compound, space group, case, method, remark, result
In3Al3SbP2As3, "P31m, No. 157", "(10-10) surface plane, 6.2 Å film", HSE06@PBE, -, computed VBM–CBM gap 1.47 eV
C49 TiSi2, Cmcm, "(001) surface, 8.9 Å film", PBE, doubtful: it includes the strain energy of another functional's geometry, specific surface energy 1.63 J m-2
t-ZrO2, -, "Vac_Zr^×, 24-atom cell", PBE, -, M_tot per cell 4 Bohr magnetons; maximum site-projected spin moment 0.659 Bohr magnetons
NbW2S6, "Cm, No. 8", "sheet, 1 layer", PBE+D3(BJ), -, average DOS within approximately ±0.2 eV of the Fermi level 0.363 states/eV per atom